crystal  symmetry  theory  theoretical band gap [eV]
C10H6N2Se2  P-1, triclinic  r²SCAN+D3(BJ)+SOC  0.48